Calculated properties

Formula, Symmetry, Theory, Remark, Energy relative to the composition-weighted average of Zr3SiO8 and Hf3SiO8 in their P-43m forms [meV atom⁻¹]
Hf5ZrSi2O16, I-4m2, LAK, doubtful: it includes the strain energy of another functional's geometry, 0.492